[r2SCAN] CsCuC2 (P42/mmc), +0.75% uniaxial strain along [110]: mean transverse strain = -0.368 %
[PBEsol] As₂Bi₂HgIn (#6): volume = 26.3 Å³/atom
[rMS-RPBEl] CaNi2GaSi (I4mm): volume = 16.2 Å³/atom
[r2SCAN] CGeW₂ (#160): density of states within about 0.2 eV of the Fermi level = 0.493 states/eV per atom, mean Fermi velocity = 5.420 10⁵ m/s, Drude plasma energy (mean over directions) = 5.932 eV, Drude plasma energy (in the basal plane) = 6.053 eV, Drude plasma energy (along c) = 5.681 eV, resistivity times mean free path, ρλ (mean over directions) = 9.049 10⁻¹⁶ Ω m²
[r²SCAN+SOC] AuCdRhZn₃ (#139): density of states within about 0.4 eV of the Fermi level = 0.272 states/eV per atom, energy of mixing from RhAu2Zn3 and RhCd2Zn3 in the P4/mmm structure = -25.26 meV/atom
[AM05] W2MoAl (Ama2): density of states within about 0.2 eV of the Fermi level = 0.430 states/eV per atom
[PBEsol] AsInSSe₃ (#1): formation energy = -0.16 eV/atom
[r2SCAN] Ca₃GaO (#221), (001) in-plane biaxial strain of +1.6% (remark: doubtful: the k-mesh, or the interpolation on it, may be too coarse): energy relative to the unstrained cell = 3.185 meV/atom, mean in-plane stress, positive in tension = 1.371 GPa
[PBEsol] Cd₆STe₅ (#164): elastic constant C44 = 30.23 GPa, Poisson's ratio (Hill average) = 0.327, longitudinal speed of sound in a polycrystal = 3.542 km/s, transverse speed of sound in a polycrystal = 1.795 km/s, elastic Debye temperature = 203.0 K
[vdW-DF2] Hf3Pt2 (C2/m): calculated band gap = 0.00 eV
[PET-OMat-S (machine-learned potential)] Al₂GaInN₄ (#166), (0001) in-plane biaxial strain of -1%: volume = 9.7 Å³/atom
[OFR2] MnRu₂Sn (#225) (remark: not the ground state): net magnetic moment = 0.77 μB/atom
[PBEsol+DMFT] TiSnSeTe3 (P3m1): largest lasting moment of a d shell in the paramagnet = 0.186 μB, largest instantaneous moment of a d shell = 1.550 μB, mass enhancement of the quasiparticles = 1.081
[HSE06] Co₄Rh (#87), (001) in-plane biaxial strain of +2%: net magnetic moment = 1.77 μB/atom
[r2SCAN] K2Tl2SeS3 (Fmm2): volume = 27.3 Å³/atom
[PBEsol+SOC] CdMnO₃Zn (#164), keeping the MgCdZnO₃ lattice: net magnetic moment = 0.83 μB/atom